Computed values

formula	space group	case	functional	remark	result	lab value
Ag2TiTe3(13-1) surface	C2/m, no. 12	-	r2SCAN+rVV10	perhaps lowered by a distortion	surface formation energy 0.28 J m⁻²	-
BaNiSi	P2_13, no. 198	-	r2SCAN meta-GGA	-	heat of formation -0.51 eV per atom	-
Rb4NaVWO4F8	P2_1/m, no. 11	-	r2SCAN+rVV10	-	density ρ 4.66 g/cm³; energy relative to competing phases -9 meV per atom; E_coh 4.86 eV per atom	-
TaCoB(201) surface	Pnma, no. 62	-	r2SCAN meta-GGA	-	electron work function 4.46 eV	-
CaTiO3	R-3, no. 148	-	r2SCAN+U	-	computed minimum direct band gap 4.26 eV	CaTiO3 (orthorhombic perovskite, Pnma): smallest direct gap = 3.5 eV (Gamma-Gamma, approximate)
Al7TiV7BO28	P1, no. 1	-	HSE06 hybrid DFT	the magnetic order is undecided	largest atom-resolved magnetic moment 1.43 μB; energy of the lowest non-ferromagnetic order relative to the ferromagnetic state 1 meV per magnetic atom	-
K2Ni9In2Sn5	P-3m1, no. 164	-	r2SCAN+rVV10	-	computed band-gap energy 0.00 eV	-
KBaGaTeO6	F-43m, no. 216	-	r2SCAN meta-GGA	-	heat of formation -1.94 eV per atom	-
Pt2InGaAl	P3m1, no. 156	-	r2SCAN+rVV10	-	bulk elastic modulus 156 GPa	-
CaNi9Rh3Ge2As5	Pm, no. 6	-	r2SCAN meta-GGA	-	volume 14.2 Å³/atom	-
BaSrCrTaO6	F-43m	-	r2SCAN+rVV10	-	area-weighted mean surface energy from the Wulff construction 1.69 J m⁻²; flatness of the Wulff polyhedron 1; elongation of the equilibrium morphology 1; sphericity of the equilibrium crystal shape 0.96; ΔE_f (5 nm particle) -3.039 eV per atom	-
Mg2NiRhAs2	P-4m2, no. 115	-	r2SCAN meta-GGA	-	density ρ 6.01 g/cm³; energy relative to competing phases 164 meV per atom; E_coh 3.67 eV per atom; electronic density of states at the Fermi level N(E_F) 0.54 per eV per atom	-
Nb2B3	Cmcm, no. 63	-	r2SCAN meta-GGA	-	modulus of rigidity 222 GPa; Young's modulus (Y) 529 GPa	-
LiCu2Cd4Ga3Se10	C2	-	r2SCAN meta-GGA	-	magnetic moment per atom 0.00 μB/atom	-
Na3Pd12Ag	Im-3m, no. 229	-	r2SCAN meta-GGA	the magnetic order is undecided	largest atom-resolved magnetic moment 0.15 μB; spontaneous magnetization 0.08 T; magnitude of the spin polarisation P at the Fermi energy 5 %; energy of the lowest non-ferromagnetic order relative to the ferromagnetic state 1 meV per magnetic atom	-
Sr7BeTa32O88	C2, no. 5	non-spin-polarized	r2SCAN meta-GGA	-	heat of formation -3.19 eV per atom	-
BaBiMn3AlO7	P31c, no. 159	-	r2SCAN+U	-	heat of formation -2.32 eV per atom	-
CuAlF6	R-3, no. 148	-	r2SCAN+rVV10	-	volume 10.3 Å³/atom	-
CuMoO4-III	P-1, no. 2	-	r2SCAN+U+rVV10	-	density ρ 5.65 g/cm³; energy relative to competing phases -33 meV per atom	-
alpha-AgVO3	-	Si replacing vanadium	r2SCAN, against HSE06's band edges	-	dopant acceptor level above the VBM 1.04 eV; trap depth of the deepest defect level, relative to the nearest band edge 1.04 eV	-
CrTiN2	I41/amd	(001) surface	r2SCAN meta-GGA	-	surface formation energy 1.57 J m⁻²	-
TiVO4(001) surface	C2/m, no. 12	-	r2SCAN+U+rVV10	-	surface formation energy 0.84 J m⁻²	-
Zn3V2O8	Cmce, no. 64	-	r2SCAN+U	-	modulus of rigidity 52 GPa; Young's modulus (Y) 138 GPa	-
Mg9Ni4Cu5Sb9	I-4m2, no. 119	-	r2SCAN+rVV10	-	computed band-gap energy 0.00 eV	-
CaSiN2	P2_12_12_1, no. 19	-	HSE06 hybrid DFT	-	computed band-gap energy 4.64 eV	CaSiN2 (orthorhombic, Pbca): optical gap = 4.16 eV (powder, diffuse reflection spectrum)
La4W5ReO24	P1, no. 1	-	HSE06 hybrid DFT	-	volume 15.3 Å³/atom	-
MnFeAs2	C2/m, no. 12	-	r2SCAN meta-GGA	-	volume 16.2 Å³/atom	-
Rb3AsSe4	Pnma, no. 62	-	r2SCAN meta-GGA	-	density ρ 3.81 g/cm³; energy relative to competing phases -33 meV per atom; E_coh 2.89 eV per atom	-
K2Au3Te3	R32	-	r2SCAN meta-GGA	-	computed band-gap energy 0.00 eV	-
Cu3Ga	Fm-3m	-	r2SCAN meta-GGA	-	heat of formation -0.09 eV per atom	-
WO2(SO4)	P2_1/c, no. 14	-	HSE06+D3	-	volume 12.5 Å³/atom	-
CuBSeS	Pna21	-	r2SCAN meta-GGA	-	modulus of rigidity 62 GPa; Young's modulus (Y) 157 GPa	-